Calculated properties

AgFe2Mo3O12 (P-1) by r²SCAN+U => bulk modulus 51 GPa
Nb2GaC MAX phase (P63/mmc) by PBEsol => bulk modulus 192 GPa
Ba1 Bi1 Sn2 (No. 8) by r²SCAN+rVV10 => bulk modulus 34 GPa
Cr1 Li1 O4 Ti1 (No. 95) by r2SCAN => bulk modulus 138 GPa
Ag2 Cd1 Ge1 S4 (No. 33) by r²SCAN+rVV10 => bulk modulus 62 GPa
La3 Ru1 Sr1 (No. 221) by r2SCAN => bulk modulus 37 GPa
Co1 Hf5 Sb2 (No. 140) by r2SCAN => bulk modulus 121 GPa
CoAs2O6 (P-31m) by r²SCAN+rVV10 => bulk modulus 179 GPa
In4 Te3 (No. 58) by r2SCAN => bulk modulus 25 GPa
Cd5 S4 Se1 (No. 36) by r²SCAN+rVV10 => bulk modulus 61 GPa
Cu8 Li3 (No. 2) by r2SCAN => bulk modulus 96 GPa
Cu2ZnSiTe2Se2 (C2) by r2SCAN => bulk modulus 63 GPa